First-principles data

Within PBEsol, Al4 Ga2 N3 P3 (Cm) (+2% (100) biaxial strain) is found to have an E(ε) − E(0) of 8.582 meV per atom and a mean in-plane stress (negative in compression) of 4.559 GPa.
Within r2SCAN, Al6 Co4 Ni1 Rh1 (Imm2) (+1% axial strain in the [001] direction) (remark: doubtful) is found to have an E(ε) − E(0) of 0.963 meV per atom and a uniaxial tensile stress (negative in compression) of 2.781 GPa.
Within PET-MAD-S 1.6 (machine-learned potential), Sc4ZrN5 (I4/m) (+1% biaxial strain in the (100) plane, other dimensions held) is found to have an E(ε) − E(0) of 3.574 meV per atom and a mean in-plane stress (negative in compression) of 4.920 GPa.
Within EAM (force field), L10 CoPt (+1% strain along [001], no Poisson relaxation) is found to have an E(ε) − E(0) of 1.053 meV per atom and a uniaxial tensile stress (negative in compression) of 2.620 GPa.
Pt7Pd (Fm-3m) (+2.25% biaxial strain in the (001) plane, other dimensions held) was studied in PET-MAD-S 1.6 (machine-learned potential), where its E(ε) − E(0) equals 19.52 meV per atom and its mean in-plane stress (negative in compression) equals 8.681 GPa.
Within PET-OMAD-S (machine-learned potential), Ag1 Bi1 Cu1 K4 Sb1 (Cm) (+1% axial strain in the [001] direction) is found to have an E(ε) − E(0) of 0.180 meV per atom and a uniaxial tensile stress (negative in compression) of 0.176 GPa.
Within PET-OMat-S+D3(BJ) (machine-learned potential), C2 Cl4 N3 P1 (Cmcm) (+0.75% (010) biaxial strain) is found to have an E(ε) − E(0) of 0.118 meV per atom and a mean in-plane stress (negative in compression) of 0.122 GPa.
gray As (R$\bar{3}$m) (+2% strain along [1$\bar{1}$00], no Poisson relaxation) was studied in PET-OMAD-S+D3(BJ) (machine-learned potential) (remark: doubtful: it relaxed to a cell whose proportions differ from the given one's by over 8%), where its E(ε) − E(0) equals 3.368 meV per atom and its uniaxial tensile stress (negative in compression) equals 2.641 GPa.